Simulation summary

Compound; Space group; Case; Functional; Remark; Result
NaErS₂ (sodium erbium sulfide); No. 166; Er_Na center; r²SCAN with HSE06 band edges; "further charges may be stable; 4f levels left out"; "charge-state transition level (2+/1+) referenced to the VBM 3.05 eV; charge-state transition level (2+/1+) under the CBM 0.20 eV; charge-state transition level (1+/0) referenced to the VBM 3.20 eV; charge-state transition level (1+/0) under the CBM 0.05 eV"
CsVF₄ (cesium vanadium fluoride); No. 13; (101̄)-oriented surface, terminated by 3 F, with 2 V beneath and, on the other side, Cs₂F₂-terminated, with 3 F beneath; r²SCAN+U; -; "γ_avg 0.52 J m-2; energy of occupied surface states above the valence band maximum 0.30 eV; isotropic part of the mean tensile surface stress -0.1 N/m"
Cu₆SnWSe₈ (copper tin tungsten selenide); No. 216; Al_Sn center; r²SCAN with HSE06 band edges; -; "charge-state transition level (0/1−) referenced to the VBM 0.14 eV; charge-state transition level (0/1−) under the CBM 0.91 eV"
LaNi₄Si (lanthanum nickel silicide); No. 65; (110)-oriented surface, Ni-terminated, with NiSi beneath; DFT (r2SCAN); -; work function 4.84 eV
MgHgSe2; P-4m2; self-trapped electron; r²SCAN+rVV10; no self-trapped carrier was found; E_trap 0.00 eV
2H-tungsten(IV) selenide; -; Rh_W center, in the growth that favours it most; r²SCAN+rVV10 with HSE06 band edges; -; formation energy with the Fermi level at midgap 2.58 eV
CaAcAgTe₃ (calcium actinium silver telluride); No. 11; Ac_Ca center; hybrid DFT (HSE06); -; "charge-state transition level (1+/0) referenced to the VBM 1.45 eV; charge-state transition level (1+/0) under the CBM 0.03 eV"
scandium tellurate; No. 136; F_O center, site 4f at 0.29 0.29 0; r²SCAN with HSE06 band edges; -; FWHM at 300 K of the luminescence from hole capture by a centre of charge -1 0.70 eV
monoclinic aluminum orthoniobate; No. 12; Si_Al center, in the growth that favours it most; r²SCAN with HSE06 band edges; further charges may be stable; formation energy with the Fermi level at midgap -0.54 eV
Li₂Pt(IO₃)₆; No. 143; Mg_Li center, site 1a at 0 0 0; hybrid DFT (HSE06); -; "charge-state transition level (1+/0) referenced to the VBM 2.39 eV; charge-state transition level (1+/0) under the CBM 1.15 eV; charge-state transition level (0/1−) referenced to the VBM 2.63 eV; charge-state transition level (0/1−) under the CBM 0.91 eV"
MgSc2S4; Fd-3m; F on S's site, in the growth that favours it most; r²SCAN with HSE06 band edges; -; "energy of formation for net charge +1 with the electron chemical potential at the VBM -0.71 eV; energy of formation for net charge 0 with the electron chemical potential at the VBM 1.88 eV"
MnFeO(BO₃); No. 62; (010)-oriented surface, terminated by a half-occupied layer of MnFeO(BO3), with MnFeO(BO3) beneath; r²SCAN+U; -; "outward relaxation of surface Mn atoms relative to the slab center -0.17 Å; outward relaxation of surface Fe atoms relative to the slab center -0.25 Å; outward relaxation of surface B atoms relative to the slab center -0.12 Å"